Computed values

Within HSE06, a vacancy on the Mg sublattice in rock-salt magnesia (lowest formation energy configuration for each q) (remark: the supercell may bias an open shell's anisotropy; not checked against measurements) is found to have a ΔE^f (q = 0, hydrostatic, ΔV/V_0 = -1.5%) of 33 meV, a ΔE^f (q = 0, hydrostatic, ΔV/V_0 = +1.5%) of -40 meV, a change in defect formation energy at -2% biaxial strain in the (001) plane, most favorable orientation, charge state 0 of -7 meV, a change in defect formation energy at +2% biaxial strain in the (001) plane, most favorable orientation, charge state 0 of -148 meV, a ΔE_form (-1% strain, uniaxial stress ∥ [110], q = 0, most stable orientation) of -4 meV and a ΔE_form (+1% strain, uniaxial stress ∥ [110], q = 0, most stable orientation) of -36 meV.
Within HSE06, Os at the Zr position in baddeleyite (zirconium dioxide) (lowest formation energy configuration for each q) (remark: the supercell may bias an open shell's anisotropy; not checked against measurements) is found to have a ΔE^f (q = 0, hydrostatic, ΔV/V_0 = -1.5%) of -24 meV, a ΔE^f (q = 0, hydrostatic, ΔV/V_0 = +1.5%) of 30 meV, a formation enthalpy change of the defect in charge state 0 with -2% equibiaxial strain in the (001) plane of -217 meV, a formation enthalpy change of the defect in charge state 0 with +2% equibiaxial strain in the (001) plane of 171 meV, a formation energy change ΔE_form of the defect in charge state 0 (uniaxial stress ∥ [100], -1% strain) of -8 meV and a formation energy change ΔE_form of the defect in charge state 0 (uniaxial stress ∥ [100], +1% strain) of 11 meV.
Y at the Si position in β-silicon nitride in P6_3/m, #176 (lowest formation energy configuration for each q) was studied in HSE06 (remark: the supercell may bias an open shell's anisotropy; not checked against measurements), where its E_f(strained) − E_f(unstrained) for q = +1 at E_F = E_VBM, hydrostatic ΔV/V_0 = -1.5% equals 184 meV, its E_f(strained) − E_f(unstrained) for q = +1 at E_F = E_VBM, hydrostatic ΔV/V_0 = +1.5% equals -204 meV, its strain-induced shift in formation energy under -2% in-plane biaxial strain on (001), q = +1, E_F = E_VBM equals 594 meV, its strain-induced shift in formation energy under +2% in-plane biaxial strain on (001), q = +1, E_F = E_VBM equals -770 meV, its ΔE_form (-1% strain, uniaxial stress ∥ [100], q = +1, E_F at VBM, most stable orientation) equals -79 meV and its ΔE_form (+1% strain, uniaxial stress ∥ [100], q = +1, E_F at VBM, most stable orientation) equals -262 meV.
F at an interstitial site complexed with C at an interstitial site in diamond cubic silicon in Fd-3m, #227 (lowest formation energy configuration for each q) was studied in HSE06, where its E_f(strained) − E_f(unstrained) for q = -1 at E_F = E_VBM, hydrostatic ΔV/V_0 = -1.5% equals 127 meV, its E_f(strained) − E_f(unstrained) for q = -1 at E_F = E_VBM, hydrostatic ΔV/V_0 = +1.5% equals -125 meV, its change in defect formation energy at -2% biaxial strain in the (001) plane, most favorable orientation, charge state -1, Fermi level at the VBM equals -240 meV, its change in defect formation energy at +2% biaxial strain in the (001) plane, most favorable orientation, charge state -1, Fermi level at the VBM equals -554 meV, its ΔE_form (-1% strain, uniaxial stress ∥ [110], q = -1, E_F at VBM, most stable orientation) equals -146 meV and its ΔE_form (+1% strain, uniaxial stress ∥ [110], q = -1, E_F at VBM, most stable orientation) equals -157 meV.
A vacancy on the Al sublattice complexed with F at the O position in theta-aluminum oxide (lowest formation energy configuration for each q) was studied in HSE06 (remark: the supercell may bias an open shell's anisotropy; not checked against measurements), where its E_f(strained) − E_f(unstrained) for q = -1 at E_F = E_VBM, hydrostatic ΔV/V_0 = -1.5% equals -68 meV, its E_f(strained) − E_f(unstrained) for q = -1 at E_F = E_VBM, hydrostatic ΔV/V_0 = +1.5% equals 54 meV, its strain-induced shift in formation energy under -2% in-plane biaxial strain on (001), q = -1, E_F = E_VBM equals -375 meV, its strain-induced shift in formation energy under +2% in-plane biaxial strain on (001), q = -1, E_F = E_VBM equals 354 meV, its ΔE^f (q = -1, E_F = E_v, σ ∥ [100], ε = -1%) equals -4 meV and its ΔE^f (q = -1, E_F = E_v, σ ∥ [100], ε = +1%) equals 8 meV.
Within HSE06, Co at the Si position in sinoite (disilicon dinitride oxide) (lowest formation energy configuration for each q) (remark: the supercell may bias an open shell's anisotropy; not checked against measurements) is found to have an E_f(strained) − E_f(unstrained) for q = -2 at E_F = E_VBM, hydrostatic ΔV/V_0 = -1.5% of 195 meV, an E_f(strained) − E_f(unstrained) for q = -2 at E_F = E_VBM, hydrostatic ΔV/V_0 = +1.5% of -199 meV, a strain-induced shift in formation energy under -2% in-plane biaxial strain on (001), q = -2, E_F = E_VBM of 459 meV, a strain-induced shift in formation energy under +2% in-plane biaxial strain on (001), q = -2, E_F = E_VBM of -510 meV, a ΔE^f (q = -2, E_F = E_v, σ ∥ [100], ε = -1%) of 122 meV and a ΔE^f (q = -2, E_F = E_v, σ ∥ [100], ε = +1%) of -136 meV.
Al at the Sn position in tetragonal rutile stannic oxide (lowest formation energy configuration for each q) was studied in HSE06 (remark: the supercell may bias an open shell's anisotropy; not checked against measurements), where its E_f(strained) − E_f(unstrained) for q = +1 at E_F = E_VBM, hydrostatic ΔV/V_0 = -1.5% equals -106 meV, its E_f(strained) − E_f(unstrained) for q = +1 at E_F = E_VBM, hydrostatic ΔV/V_0 = +1.5% equals 93 meV, its strain-induced shift in formation energy under -2% in-plane biaxial strain on (001), q = +1, E_F = E_VBM equals -158 meV, its strain-induced shift in formation energy under +2% in-plane biaxial strain on (001), q = +1, E_F = E_VBM equals 76 meV, its ΔE_form (-1% strain, uniaxial stress ∥ [100], q = +1, E_F at VBM, most stable orientation) equals -20 meV and its ΔE_form (+1% strain, uniaxial stress ∥ [100], q = +1, E_F at VBM, most stable orientation) equals 5 meV.
Within PBEsol, Pd on a lattice site in face-centered cubic gold (remark: this method missed its lab check) is found to have a hydrostatic strain-induced shift in formation energy at ΔV/V = -1.5% of -46 meV, a hydrostatic strain-induced shift in formation energy at ΔV/V = +1.5% of 43 meV, a strain-induced change in formation energy, (111) biaxial strain of -2% of -33 meV, a strain-induced change in formation energy, (111) biaxial strain of +2% of 46 meV, a formation energy relative to the unstrained crystal at -1% strain under [100] uniaxial stress of 0 meV and a formation energy relative to the unstrained crystal at +1% strain under [100] uniaxial stress of 3 meV.